Simulation summary

We ran GGA-PBEsol on LiPb [Fd-3m] (on the lattice of LiIn) and found that its near-Fermi-level density of states (DOS, window half-width ≈ 0.2 eV) is 0.346 states/eV per atom and its Fermi-surface average of v_F is 7.105 10⁵ m/s.
When ordered Hf1.5Zr0.5N [Amm2] (at 15 GPa) is calculated with DFT-LDA, the near-Fermi-level density of states (DOS, window half-width ≈ 0.2 eV) is 0.449 states/eV per atom.
When MgTe2 [P6_3/mmc] is calculated with WC, the near-Fermi-level density of states (DOS, window half-width ≈ 0.2 eV) is 0.184 states/eV per atom.
We ran LAK on Re3Fe3Pd2 [Amm2] and found that its near-Fermi-level density of states (DOS, window half-width ≈ 0.2 eV) is 0.756 states/eV per atom, its spin polarisation of the electronic states near the Fermi level is -18.33 % and its largest atomic spin magnetic moment is 2.825 Bohr magnetons.
When RuFe [R-3m] is calculated with GGA-PBEsol (remark: not the ground state), the near-Fermi-level density of states (DOS, window half-width ≈ 0.2 eV) is 1.337 states/eV per atom, the Fermi-surface average of v_F is 3.787 10⁵ m/s, the spin polarisation of the electronic states near the Fermi level is -4.04 %, the largest atomic spin magnetic moment is 1.559 Bohr magnetons and the relative energy E_rel (reference: Cmmm structure) is -133.5 meV/atom.
We ran DFT-LDA on rock-salt ScN [Fm-3m] and found that its near-Fermi-level density of states (DOS, window half-width ≈ 0.2 eV) is 0.035 states/eV per atom, its Hill shear modulus is 176.4 GPa, its Hill-averaged Young's modulus is 419.9 GPa, its C11 is 466.4 GPa, its C12 is 105.6 GPa and its C44 is 173.8 GPa.
When Ta2Si3C5 [R3m] is calculated with GGA-PBE, the near-Fermi-level density of states (DOS, window half-width ≈ 0.2 eV) is 0.455 states/eV per atom.
We ran GGA-PBEsol on Ti2MoN3 [Immm] and found that its near-Fermi-level density of states (DOS, window half-width ≈ 0.2 eV) is 0.455 states/eV per atom.
We ran r²SCAN on TiMo3CN3 [P3m1] and found that its near-Fermi-level density of states (DOS, window half-width ≈ 0.2 eV) is 0.307 states/eV per atom.
When LiMg [P4/mmm] (on the lattice of LiBi) is calculated with WC, the near-Fermi-level density of states (DOS, window half-width ≈ 0.2 eV) is 0.434 states/eV per atom and the Fermi-surface average of v_F is 9.376 10⁵ m/s.
When PdNiGeSi [P4mm] (+1.6% biaxial strain in the (100) plane) is calculated with RPBE, the near-Fermi-level density of states (DOS, window half-width ≈ 0.2 eV) is 0.302 states/eV per atom.
We ran r²SCAN on RhCuAl2 [C2/m] and found that its near-Fermi-level density of states (DOS, window half-width ≈ 0.2 eV) is 0.326 states/eV per atom and its Fermi-surface average of v_F is 7.363 10⁵ m/s.
When hexagonal close-packed Pb is calculated with WC, the near-Fermi-level density of states (DOS, window half-width ≈ 0.2 eV) is 0.524 states/eV per atom and the Fermi-surface average of v_F is 11.96 10⁵ m/s.
When NiFe2 [Fm-3m] is calculated with DFT-LDA, the near-Fermi-level density of states (DOS, window half-width ≈ 0.2 eV) is 1.127 states/eV per atom, the spin polarisation of the electronic states near the Fermi level is -77.20 % and the largest atomic spin magnetic moment is 2.562 Bohr magnetons.
We ran DFT-LDA on NbSe2 [R-3m] and found that its near-Fermi-level density of states (DOS, window half-width ≈ 0.2 eV) is 0.594 states/eV per atom and its Fermi-surface average of v_F is 4.744 10⁵ m/s.
We ran GGA-PBE on Zr3Ag4Ge2 [P-62m] (-1% biaxial strain in the (0001) plane) and found that its near-Fermi-level density of states (DOS, window half-width ≈ 0.2 eV) is 0.444 states/eV per atom, its strain-induced change in total energy is 0.712 meV/atom and its average in-plane normal stress (+ tensile, − compressive) is -0.598 GPa.
When HFeS2 [Cmcm] is calculated with GGA-PBE (remark: doubtful), the near-Fermi-level density of states (DOS, window half-width ≈ 0.2 eV) is 0.818 states/eV per atom.
When Ni3Au [Fm-3m] is calculated with r²SCAN+rVV10, the near-Fermi-level density of states (DOS, window half-width ≈ 0.2 eV) is 1.038 states/eV per atom, the Fermi-surface average of v_F is 3.087 10⁵ m/s, the spin polarisation of the electronic states near the Fermi level is -69.17 % and the largest atomic spin magnetic moment is 0.716 Bohr magnetons.
When MnAl3O6 [R3] is calculated with GGA-PBEsol, the near-Fermi-level density of states (DOS, window half-width ≈ 0.2 eV) is 0.438 states/eV per atom, the spin polarisation of the electronic states near the Fermi level is 100 % and the largest atomic spin magnetic moment is 3.583 Bohr magnetons.
We ran GGA-PBEsol on ordered Ta0.5Nb0.5C [P-6m2] and found that its near-Fermi-level density of states (DOS, window half-width ≈ 0.2 eV) is 0.450 states/eV per atom and its Fermi-surface average of v_F is 5.889 10⁵ m/s.
When PbSiGe2 [P-4m2] (+1% biaxial strain in the (001) plane) is calculated with rev-vdW-DF2, the near-Fermi-level density of states (DOS, window half-width ≈ 0.2 eV) is 0.115 states/eV per atom, the strain-induced change in total energy is 1.336 meV/atom and the average in-plane normal stress (+ tensile, − compressive) is 0.778 GPa.
We ran GGA-PBEsol on CrFeIr4Ge2 [R-3m] and found that its near-Fermi-level density of states (DOS, window half-width ≈ 0.2 eV) is 0.903 states/eV per atom, its spin polarisation of the electronic states near the Fermi level is -0.79 % and its largest atomic spin magnetic moment is 2.937 Bohr magnetons.
We ran GGA-PBE on Ge2Sn [P-3m1] and found that its near-Fermi-level density of states (DOS, window half-width ≈ 0.2 eV) is 0.157 states/eV per atom.
When MoN [I4/mmm] is calculated with GGA-PBE, the near-Fermi-level density of states (DOS, window half-width ≈ 0.2 eV) is 0.457 states/eV per atom and the Fermi-surface average of v_F is 4.873 10⁵ m/s.
When Re3Fe3Pt2 [Amm2] (-4.5% uniaxial strain along [001], other dimensions held) is calculated with GGA-PBEsol, the near-Fermi-level density of states (DOS, window half-width ≈ 0.2 eV) is 0.796 states/eV per atom, the spin polarisation of the electronic states near the Fermi level is 39.64 %, the largest atomic spin magnetic moment is 1.683 Bohr magnetons, the strain-induced change in total energy is 48.21 meV/atom and the axial stress under uniaxial loading (tensile positive) is -27.34 GPa.
When B2 MgEr is calculated with GGA-PBEsol, the near-Fermi-level density of states (DOS, window half-width ≈ 0.2 eV) is 3.573 states/eV per atom, the Fermi-surface average of v_F is 0.941 10⁵ m/s, the spin polarisation of the electronic states near the Fermi level is -73.41 % and the largest atomic spin magnetic moment is 2.421 Bohr magnetons.
We ran DFT-LDA on NbRuCuAl [Pmmm] and found that its near-Fermi-level density of states (DOS, window half-width ≈ 0.2 eV) is 0.523 states/eV per atom and its Fermi-surface average of v_F is 5.055 10⁵ m/s.
When L12 TiAl3 [Pm-3m] is calculated with GGA-PBE, the near-Fermi-level density of states (DOS, window half-width ≈ 0.2 eV) is 0.578 states/eV per atom and the Fermi-surface average of v_F is 5.223 10⁵ m/s.
We ran RPBE on MgCu2-type SrAl2 [Fd-3m] and found that its near-Fermi-level density of states (DOS, window half-width ≈ 0.2 eV) is 0.511 states/eV per atom.
We ran WC on Li2Ga [P-62m] (remark: doubtful) and found that its near-Fermi-level density of states (DOS, window half-width ≈ 0.2 eV) is 0.300 states/eV per atom.
When BVSi2 [R3m] (at 4 GPa) is calculated with GGA-PBE, the near-Fermi-level density of states (DOS, window half-width ≈ 0.2 eV) is 0.445 states/eV per atom and the Fermi-surface average of v_F is 4.665 10⁵ m/s.
When TaIrSi2 [Pmc2_1] is calculated with TPSS, the near-Fermi-level density of states (DOS, window half-width ≈ 0.2 eV) is 0.323 states/eV per atom.